Calculated properties

Q: What does GFN1-xTB (tight binding) give for rhombohedral MoCo3Si4 [R3]?
A: The minimum optical phonon frequency ω_min at the Γ point (imaginary modes negative) is 81.52 cm⁻¹.

Task: estimate the GGA-PBEsol result for rhombohedral BaSrScNbO6 [R3].
Answer: volume per atom 13 Å^3/atom

Q: What does PET-MAD-S 1.6 (machine-learned potential) give for BiNbO4 [Cmcm]?
A: The Debye temperature derived from elastic moduli is 265.1 K.

Task: estimate the LDA result for cubic CuIrCoSn [F-43m].
Answer: D(E) averaged from about 0.2 eV below to about 0.2 eV above E_F 0.643 states/eV per atom and average electron speed at the Fermi level 3.470 10⁵ m/s

Task: estimate the LDA+U result for MgZnO2 [R-3m] (remark: doubtful: it includes the strain energy of another functional's geometry).
Answer: relative energy E_rel (reference: Cm structure) -31.66 meV atom⁻¹

Task: estimate the r²SCAN result for cubic lithium orthoantimonate (Li3SbO4) [P-43n].
Answer: ρ 3.921 g/cm3, avg. NN distance r_NN 1.950 Å, lattice parameter along the a axis 5.593 Å and mean distance d_avg of the 4 nearest atoms from the Li site 2.048 Å

Q: What does mBJ give for NaAgMnTe2 [Cm]?
A: The magnetization M is 0.0 μB per atom.

Q: What does r²SCAN give for layered perovskite Sr2MoO4 [I4/mmm]?
A: The volume per atom is 14 Å^3/atom.

Q: What does SevenNet-l3i5 (machine-learned potential) give for monoclinic Cu2HgGeS2Te2 [C2]?
A: The minimum optical phonon frequency ω_min at the Γ point (imaginary modes negative) is 35.36 cm⁻¹.

Task: estimate the r²SCAN result for trigonal Co3Ni5Ge4 [P3m1] (remark: doubtful: the cells may be in different spin or electronic states, so their differences needn't come from the stated change).
Answer: lattice parameter along the a axis 3.962 Å, unit cell dimension c 10.04 Å, ρ 9.253 g/cm3 and avg. NN distance r_NN 2.361 Å

Task: estimate the GGA-PBEsol result for monoclinic Mg2Ni10As3P [C2] (ε_biax = -1.5% in the (010) plane).
Answer: volume per atom 13 Å^3/atom

Task: estimate the LAK result for tetragonal Cs3FeO4 [I4/mmm].
Answer: magnetization M 0.6 μB per atom

Task: estimate the LDA result for Mn3Ga [Fm-3m] (remark: not the ground state).
Answer: D(E) averaged from about 0.2 eV below to about 0.2 eV above E_F 1.462 states/eV per atom, average electron speed at the Fermi level 1.394 10⁵ m/s, spin polarization near E_F 59.54 % and largest local magnetic moment (spin contribution) 2.755 μ_B
Measurements on Mn3Ga (D0_22, I4/mmm) find an ordered moment of 3.29 μB (for Mn, 2b site, total magnitude, tilted 21 deg from c-axis, neutron diffraction).

Task: estimate the GGA-PBEsol result for FeZn12 [Im-3].
Answer: volume per atom 14 Å^3/atom

Task: estimate the r²SCAN result for orthorhombic PbCd3SeTe3 [Pmm2] ((001) plane strained biaxially by +1%, remaining dimensions unchanged).
Answer: CBM effective mass 0.27 m_e

Task: estimate the AM05 result for rhombohedral Ag4Al [R-3m].
Answer: calculated band-gap energy 0.0 eV

Q: What does HSE06+D3(BJ) give for triclinic C50H48N6O2 [P-1]?
A: The calculated lowest direct bandgap is 1.302 eV.

Task: estimate the GGA-PBEsol result for tetragonal TaNi6Cd [P4/mmm] (ε_biax = -1% in the (001) plane).
Answer: reflectivity at 589 nm 63.11 %, index of refraction n for 589 nm light 2.876, Im(ñ) at 589 nm 4.020, index of refraction n for 193 nm light 1.189 and Im(ñ) at 193 nm 2.008

Task: estimate the r²SCAN result for rhombohedral ZnNiO2 [R3m] (++−− spin pattern).
Answer: D(E) averaged from about 0.4 eV below to about 0.4 eV above E_F 0.385 states/eV per atom, largest local magnetic moment (spin contribution) 1.516 μ_B and energy relative to the FM-initialized state 86.18 meV per Ni atom

Task: estimate the PBEsol+SOC result for tetragonal UIrGa5 [P4/mmm] (uniaxial ε_[100] = +1.5%, ε_⊥ = 0).
Answer: D(E) averaged from about 0.2 eV below to about 0.2 eV above E_F 0.691 states/eV per atom

Task: estimate the MACE-MPA-0 (machine-learned potential) result for orthorhombic VRuCoSi3 [Pmm2].
Answer: ΔH_f -0.3 eV/atom

Q: What does HSE give for orthorhombic NbRuCoAl [Pmmm]?
A: The calculated band-gap energy is 0.0 eV.

Q: What does PET-OMat-S (machine-learned potential) give for cubic NiSeTe [P213]?
A: The longitudinal sound speed in the polycrystalline material is 4.073 km/s, the transverse wave speed c_T in a polycrystalline solid is 2.143 km/s and the Debye temperature derived from elastic moduli is 264.6 K.

Task: estimate the SG4 result for orthorhombic YScZr6Cu4 [Pmm2] (remark: doubtful: it includes the strain energy of another functional's geometry).
Answer: energy relative to the I4mm ordering -0.677 meV atom⁻¹

Q: What does r²SCAN give for CsRbBr2Cl4 [R-3m]?
A: The bulk elastic modulus is 14 GPa.

Q: What does HSE06+D3 give for tetragonal phosphorus pentafluoride (PF5) [P4/n]?
A: The volume per atom is 13 Å^3/atom.

Q: What does r²SCAN give for tetragonal Au3Ge [I4/mmm] (remark: without LO-TO splitting)?
A: The top zone-centre optical mode is 126 cm⁻¹.

Q: What does r²SCAN give for hexagonal BaLiSi [P63/mmc] (in the BaZnSi lattice)?
A: The calculated band-gap energy is 0.0 eV.

Q: What does SCAN give for tetragonal Ta8W [I4/mmm]?
A: The D(E) averaged from about 0.2 eV below to about 0.2 eV above E_F is 1.202 states/eV per atom.

Task: estimate the r²SCAN result for tetragonal Pt4Co4Ga [I4/mmm].
Answer: ρ 14.98 g/cm3, avg. NN distance r_NN 2.552 Å, lattice parameter along the a axis 7.932 Å, unit cell dimension c 3.827 Å and mean distance d_avg of the 12 nearest atoms from the Co site 2.648 Å

Q: What does EAM (force field) give for tetragonal PtPd3Ni4 [I4/mmm]?
A: The c44 is 84.63 GPa, the ν_VRH is 0.358, the longitudinal sound speed in the polycrystalline material is 4.473 km/s, the transverse wave speed c_T in a polycrystalline solid is 2.101 km/s and the Debye temperature derived from elastic moduli is 300.1 K.

Q: What does r²SCAN give for Zr2V2B3 [C2/m] (-1% biaxial strain in the (010) plane)?
A: The lattice parameter along the a axis is 10.76 Å, the b-axis lattice constant is 3.390 Å, the unit cell dimension c is 5.387 Å, the ρ is 5.559 g/cm3, the avg. NN distance r_NN is 2.170 Å and the shortest V–neighbor distance in the first coordination shell is 2.077 Å.